formula & system & theory & remark & result \\
\hline
SrSnO$_{3}$ crystallized in a perovskite lattice & (111)-oriented film under +2% biaxial strain, space group P21/c & r2SCAN+rVV10 & not checked against measurements & effective coordination number of Sn 6; largest displacement of Sn from its ideal site 0.00 Å; largest displacement of O from its ideal site 0.41 Å \\
polar orthorhombic (space group No. 29) Hf$_{0.5}$Zr$_{0.5}$O$_{2}$ with Sn on 6.25% of cation sites and uncompensated V_O on 3.12% of the O sublattice & relaxed lattice parameters and positions (zero stress), one Hf$_{15}$Zr$_{15}$Sn$_{2}$O$_{62}$ SQS, no configurational averaging & r2SCAN+rVV10 & - & effective coordination number of Sn 4.8; mean bond length of Sn 2.269 Å; effective coordination number of Hf 6.6; mean bond length of Hf 2.125 Å; effective coordination number of Zr 6.6; mean bond length of Zr 2.139 Å \\
monoclinic HfO$_{2}$ (P21/c) with 3.12% of its metal sites occupied by Sn and 1.56% of its O sites empty, the vacancies being uncompensated & relaxed lattice parameters and positions (zero stress), one Hf$_{31}$SnO$_{63}$ SQS, no configurational averaging & r2SCAN+rVV10 & - & effective coordination number of Sn 4.9; mean bond length of Sn 2.246 Å; effective coordination number of Hf 6.7; mean bond length of Hf 2.124 Å; effective coordination number of O 3.4; mean bond length of O 2.126 Å \\
Sn:Hf$_{0.5}$Zr$_{0.5}$O$_{2}$ in the antipolar Pbca phase, 18.8 cation% Sn & relaxed lattice parameters and positions (zero stress), one Hf$_{13}$Zr$_{13}$Sn$_{6}$O$_{64}$ SQS, no configurational averaging & r2SCAN+rVV10 & - & effective coordination number of Sn 6.8; mean bond length of Sn 2.130 Å; effective coordination number of Hf 6.9; mean bond length of Hf 2.135 Å; effective coordination number of Zr 6.8; mean bond length of Zr 2.148 Å \\
antipolar Pbca ZrO$_{2}$ with a cation-site Sn fraction of 3.12% and an uncompensated O-site vacancy fraction of 3.12% & relaxed lattice parameters and positions (zero stress), one Zr$_{31}$SnO$_{62}$ SQS, no configurational averaging & r2SCAN+rVV10 & - & effective coordination number of Sn 3.9; mean bond length of Sn 2.396 Å; effective coordination number of Zr 6.7; mean bond length of Zr 2.146 Å; effective coordination number of O 3.4; mean bond length of O 2.145 Å \\
BaSnO$_{3}$ crystallized in a perovskite lattice & (001)-oriented film under -3% biaxial strain, space group I4/mcm & r2SCAN+rVV10 & not checked against measurements & effective coordination number of Sn 5.9; largest displacement of Sn from its ideal site 0.00 Å; largest displacement of O from its ideal site 0.18 Å \\
polar orthorhombic (space group No. 29) Hf$_{0.5}$Zr$_{0.5}$O$_{2}$ with Sn on 6.25% of cation sites and uncompensated V_O on 1.56% of the O sublattice & relaxed lattice parameters and positions (zero stress), one Hf$_{15}$Zr$_{15}$Sn$_{2}$O$_{63}$ SQS, no configurational averaging & r2SCAN+rVV10 & - & effective coordination number of Sn 6.0; mean bond length of Sn 2.203 Å; effective coordination number of Hf 6.7; mean bond length of Hf 2.128 Å; effective coordination number of Zr 6.7; mean bond length of Zr 2.143 Å \\
Sn:ZrO$_{2}$ in the antipolar Pbca phase, 37.5 cation% Sn & relaxed lattice parameters and positions (zero stress), one Zr$_{20}$Sn$_{12}$O$_{64}$ SQS, no configurational averaging & r2SCAN+rVV10 & - & effective coordination number of Sn 6.8; mean bond length of Sn 2.131 Å; effective coordination number of Zr 6.8; mean bond length of Zr 2.148 Å; effective coordination number of O 3.5; mean bond length of O 2.140 Å \\
PbSnO$_{3}$ crystallized in a perovskite lattice & relaxed to zero stress, R3c symmetry & r2SCAN+rVV10 & not checked against measurements & effective coordination number of Sn 6; largest displacement of Sn from its ideal site 0.13 Å; largest displacement of O from its ideal site 0.31 Å \\
perovskite SrTiO$_{3}$ with 6 Ti replaced by Sn in a supercell of 8 formula units & stress-free P21 structure, one SQS configuration & r2SCAN+rVV10 & not checked against measurements & effective coordination number of Sn 6; largest displacement of Sn from its ideal site 0.02 Å; mean bond length of Ti 1.954 Å; shortest bond of Ti 1.861 Å; effective coordination number of Ti 5.6; largest displacement of Ti from its ideal site 0.11 Å \\
Sn-substituted rutile TiO$_{2}$ (1 Sn_Ti per 8-f.u. cell) & coherent (110) epitaxy on SnO$_{2}$, no misfit relaxation, film symmetry Cm & r2SCAN+rVV10 & not checked against measurements & effective coordination number of Sn 6; largest displacement of Sn from its ideal site 0.07 Å; largest displacement of O from its ideal site 0.17 Å \\
ZrO$_{2}$ with the monoclinic P21/c structure and 25% cationic substitution by Sn & relaxed lattice parameters and positions (zero stress), one Zr$_{24}$Sn$_{8}$O$_{64}$ SQS, no configurational averaging & r2SCAN+rVV10 & - & effective coordination number of Sn 6.0; mean bond length of Sn 2.080 Å; effective coordination number of Zr 6.4; mean bond length of Zr 2.130 Å; effective coordination number of O 3.2; mean bond length of O 2.121 Å \\